Computed values

Crystal  Space group  Theory  Spectral width of the hyperbolic regime [eV]  Average interband contribution to Im(ε) in the 800–2500 nm range
hexagonal SrPd3CuB  P6/mmm, #191  DFT (r2SCAN)  0.00  25
tetragonal YMgRh4Al2  P4/mmm, #123  DFT (r2SCAN)  0.00  29
monoclinic La3Rh4In7  C2/m, #12  DFT (r2SCAN)  0.00  42
orthorhombic Y2CoC  Immm, #71  r²SCAN+rVV10  0.15  23